Simulation summary

Within PBEsol ΔSCF on r2SCAN+rVV10 geometries, an F atom (bonded to W; one of 6 alike) of intact adsorbed WF6 on amorphous Si₃N₄ terminated with 4.3 F and 4.3 NH per nm² (adsorbed at an areal density of 0.86/nm²) (remark: not checked against measurements; one small patch, and a learned potential made the glass; the surface is metastable, as it has a lower form; at best metastable, as a reacted form is lower; less sure, as electrons probably drifted into a level that the hole pulls down) is found to have a F 1s XPS chemical shift referenced to the F atom bonded to W in the free WF₆ molecule of -2.95 eV.
An F atom (in C5HF6O2; bonded to C; F-C 1.35 Å; one of 3 alike) of reacted hexafluoroacetylacetone (enol) (split into C5HF6O2 (on Hf and O) and H (on O)) on bare monoclinic HfO2(001) (coverage 0.95 per nm²) was studied in HSE06 ΔSCF on r2SCAN+rVV10 geometries (remark: not checked against measurements; the surface is metastable, as it has a lower form; other products may be lower), where its F 1s chemical shift relative to F bonded to C in gas-phase Hhfac, mean over 3 alike atoms equals -1.94 eV.
Within PBEsol ΔSCF on r2SCAN+rVV10 geometries, an F atom (bonded to S; F-S 1.60 Å) of intact adsorbed SF4 on bare α-Al2O3(0001) (coverage 0.73 per nm²) (remark: not checked against measurements; partly dissociated, with a bond stretched by over 18%; at best metastable, as a reacted form is lower; less sure, as electrons probably drifted into a level that the hole pulls down) is found to have a ΔBE(F 1s) vs. F bonded to S at 1.56 Å in SF₄(g) of -2.45 eV.
Within PBEsol ΔSCF on r2SCAN+rVV10 geometries, an F atom (in ClF, which has no bond to the surface; bonded to Cl) of reacted ClF3 (split into ClF (with no bond to the surface), CH3F (with CH3 from the slab, with no bond to the surface) and F (on Si)) on silicon (111) surface with one CH₃ bonded to every outermost atom (adsorbed at an areal density of 0.87/nm²) (remark: not checked against measurements; other products may be lower; less sure, as electrons probably drifted into a level that the hole pulls down; a charge-transfer final state, so the main line may lie higher) is found to have a F 1s CLS relative to gas-phase ClF₃ (F bonded to Cl, averaged over 3 atoms) of -4.32 eV.